DFT-HSE06 run on ScAsO3 (R3m, #160) finished: HSE06 Young's modulus = 89 GPa, HSE06 shear modulus G = 33 GPa, HSE06 bulk modulus = 93 GPa, ratio of Young's modulus to density = 23.1 GPa cm³/g
DFT-r2SCAN run on Zn3In2Te6 (R3) finished: G-modulus = 19 GPa, Young's modulus = 48 GPa
DFT-r2SCAN run on MnAl6(110) surface (Cmcm, #63) finished: E_surf = 1.30 J m⁻²
an optimally tuned hybrid (PBE-based) run on SrS3 (Aea2, #41) finished: tuned fraction of short-range exact exchange = 36.6 %, spatial spread of the Wannier orbital on which the hybrid functional is tuned = 3.64 Å²
DFT-r2SCAN run on Ag3Ni4ScO12(310) surface (Im-3, #204) finished: E_surf = 1.59 J m⁻²
diffusion Monte Carlo on cohesion (with LDA's fixed nodes, against r2SCAN+rVV10) run on SeOF2 (Pca21, #29) finished: DMC correction to the cohesive energy = -0.20 eV/atom
DFT-r2SCAN run on Li4MnFe3(BO3)4 (P1, #1) finished: formation energy per atom = -2.17 eV/atom
DFT-HSE06 run on Sr2V3O9 (Cc, #9) finished: atomic volume = 13.3 Å³ per atom
G0W0 with spin-orbit coupling run on Hg2Cd2TeSe3 (C2, #5) finished: calculated band-gap energy = 0.44 eV
DFT-HSE06 run on CrP2O6 (C2/c, #15) finished: formation energy per atom = -2.21 eV/atom
r2SCAN+rVV10 run on MgHgZn2Te4 (I-42m, #121) finished: formation energy per atom = -0.55 eV/atom
DFT-r2SCAN run on MgBe2Se3(110) surface (Cmc21, #36) finished: E_surf = 0.45 J m⁻²
r2SCANh run on K3FeO3 (C2/m, #12) finished: formation energy per atom = -1.66 eV/atom
AFQMC on cohesion (with the RPA's size correction) run on SrAuO2 (C2/m, #12) finished: cohesive energy from auxiliary-field quantum Monte Carlo = 4.33 eV/atom, relative correlation contribution to the cohesive energy = 51 %
optB86b-vdW run on Sb4As2Se3 (C2/m) finished: crystallographic density D_x = 5.87 g cm⁻³, formation energy with respect to competing phases = 58 meV/atom, DOS(E_F) = 0.08 per eV per atom
DFT-r2SCAN run on Ti3Se4(201) surface (Cmm2, #35) finished: E_surf = 0.44 J m⁻²